[PBEsol ΔSCF on r²SCAN+rVV10 geometries] bare W(110), surface W atom (bonded to H and 10 W, and to C and Si of the adsorbate; 0.1 Å above the adsorbate-free surface's top heavy atom; one of 2 alike) beside reacted SiHMe3 (split into C3H9Si (on W) and H (on W)), coverage 0.88 per nm² (remark: its lab check passed, but had no case like this; other products may be lower): W 4f7/2 BE (vs. EF, one-point calibration to experiment) = 31.34 eV, ΔBE(W 4f7/2) vs. the substrate peak = -0.05 eV